First-principles data

We ran PET-MAD-S 1.6 (machine-learned potential) on InGa3AsSb3 [Pm] and found that its G_Hill is 27.59 GPa, its E_Hill is 69.70 GPa, its Γ-point frequency of the computational cell's topmost phonon branch is 224.4 1/cm, its Hill-averaged Poisson ratio is 0.263, its estimated Vickers hardness (empirical correlation) is 4.166 GPa and its longitudinal acoustic velocity (polycrystalline average) is 3.951 km s⁻¹.

We ran PBEsol on FrRbK2OI2 [I4mm] and found that its G_Hill is 5.27 GPa, its E_Hill is 13.88 GPa, its c11 is 27.58 GPa, its c12 is 11.28 GPa and its c13 is 4.74 GPa.

We ran PET-OMat-S (machine-learned potential) on Pd₄Au₃Al [#139] and found that its G_Hill is 37.14 GPa, its E_Hill is 102.9 GPa, its c11 is 189.4 GPa, its c12 is 110.5 GPa, its c13 is 145.1 GPa and its c33 is 178.9 GPa.

We ran PET-OMat-S (machine-learned potential) on BaIrRhB₂ [#119] and found that its G_Hill is 55.50 GPa, its E_Hill is 139.6 GPa, its c11 is 263.5 GPa, its c12 is 100.4 GPa, its c13 is 26.10 GPa and its c33 is 122.5 GPa.